DFT results

Zr2TiB6 (P6/mmm, #191) | r²SCAN | volume per atom: 9.7 Å3/atom
K2Cd6Te7 (P4_2nm, #102) | r²SCAN+rVV10 | volume per atom: 36.0 Å3/atom
Al7Ta3N12 (P31m, #157) | GGA-PBEsol | volume per atom: 11.0 Å3/atom
BaCu2O4 (I4_1/a, #88) | HSE06+D3 | volume per atom: 12.8 Å3/atom
Cd2ZnO3 (Imm2, #44) | r²SCAN+rVV10 | volume per atom: 14.4 Å3/atom
NaNb2CS2 (P6_3/mmc, #194) | GGA-PBEsol | volume per atom: 15.3 Å3/atom
AcBi2 (C2/m) | r²SCAN+rVV10 | volume per atom: 35.6 Å3/atom
Co5Ga8 (I41/a) | r²SCAN | volume per atom: 13.4 Å3/atom